Calculated properties

r2SCAN molecular dynamics gives the N PKA in disilicon dinitride oxide (Si2N2O) (sinoite structure, axes c < b < a, bonded to 3 Si, 200-atom cell at 0 K, kicked about 3° off [-100], 76° from pointing at a bonded neighbour, on a line that passes 0.2 Å from the N atom 3.9 Å ahead) (remark: this method missed its lab check in oxides; from the kinematics of one head-on collision with a free atom) a kinematic threshold energy E_th of incident Xe ions for any lasting lattice damage of 51.7 eV and a threshold electron energy for any lasting knock-on damage of 104 keV.